When the (010) surface of Sr3InAlSi2 (Imm2) (9.5 Å film) is calculated with r2SCAN+SOC, the mean density of states in a window of roughly ±0.2 eV centred on EF is 0.477 states/eV per atom.

When a (001)-oriented surface of B20 chromium monogermanide (P2₁3, cubic) (9.4 Å film) is calculated with r2SCAN (remark: doubtful), the mean density of states in a window of roughly ±0.2 eV centred on EF is 0.498 states/eV per atom, the degree of spin polarisation around EF is -18.91 % and the maximum site-projected spin moment is 2.591 Bohr magnetons.

We ran SevenNet-0 (machine-learned potential) on a (101̄0)-oriented surface of Ga₃NiSc₃Ge₂ (P6̄2m, hexagonal) (22.9 Å film) and found that its surface formation energy is 0.98 J/m2.

When CdCu₂GeSeTe₃ (Cm, monoclinic) is calculated with PBEsol, the mean density of states in a window of roughly ±0.4 eV centred on EF is 0.129 states/eV per atom.

When a neutral Ge-on-Cu antisite (4-fold site) in La2Cu3PtGe4 (P-4m2) (30-atom cell) is calculated with PBEsol, the mean density of states in a window of roughly ±0.4 eV centred on EF is 0.366 states/eV per atom.

We ran r2SCAN on a (101̄0)-oriented surface of Al₃AgLa₃Ge₂ (P6̄2m, hexagonal) (12.6 Å film) and found that its surface formation energy is 0.92 J/m2.

When the Sn_In defect in InPt₆W (P4/mmm, tetragonal) (1 in 4) is calculated with OFR2, the mean density of states in a window of roughly ±0.4 eV centred on EF is 0.677 states/eV per atom.

When the Zn_Li defect in lithium hexafluorotantalate (R3̄, rhombohedral) (1 in 4) is calculated with r2SCAN, the calculated largest energy gap near the Fermi level is 5.926 eV and the calculated gap between the highest occupied and lowest unoccupied levels is 0.017 eV.

We ran PBEsol+DMFT on the V_Cs⁰ defect in MnGdCsSe₃ (Cmcm, orthorhombic) (36-atom cell) (remark: not the ground state) and found that its largest long-lived d-shell local moment in the paramagnetic state is 4.640 Bohr magnetons and its largest equal-time local magnetic moment of any d shell is 4.682 Bohr magnetons.

When silver tetrabromomercurate (Fmm2, orthorhombic) is calculated with r2SCAN, the average volume per atom is 32.1 Å³/atom.

We ran r2SCAN+SOC on IrGa2 (P-62m) and found that its mean density of states in a window of roughly ±0.4 eV centred on EF is 0.275 states/eV per atom.

We ran r2SCAN on Al₅Cu₂AgCo₂ (Cm, monoclinic) and found that its lattice parameter a is 12.09 Å, its lattice parameter b is 4.020 Å, its length of lattice vector c is 6.663 Å, its mass density is 5.900 g/cm^3, its average nearest-neighbor distance is 2.414 Å and its cell angle beta (conventional cell) is 122.0 °.